DFT results

At the HSE06@PBE level, the chalcopyrite lithium gallium selenide(110) surface (10.4 Å thick film) shows an electron affinity of 3.32 eV.
At the DFT (PBE) level, the (110) surface of thortveitite-type In2Ge2O7 (C2/m) (10.6 Å film) shows an electron affinity of 5.86 eV.
According to PW91, a two-dimensional structure of hexagonal boron nitride (P-6m2, no. 187) (2 ML) (remark: doubtful) has an electron affinity of 1.45 eV. Measurements on BN (cubic, F-43m) find an electron affinity of -0.3 eV.
At the DFT (LDA) level, a sheet of BiSbTe3 (R3m) (1 layer) shows an electron affinity of 4.30 eV.